Simulation summary

Compound & Space group & Case & Theory & Remark & Result \\
\hline
ordered Bi$_2$Se$_{0.5}$S$_{2.5}$ & Pm & two-dimensional structure, 1-layer & PBE+D3(BJ) & doubtful & valence band maximum below the vacuum level 6.2 eV \\
Ga2AlBAs4 & P3m1 & (11-20) surface, 9.6 Å film & HSE & - & electron affinity 3.9 eV \\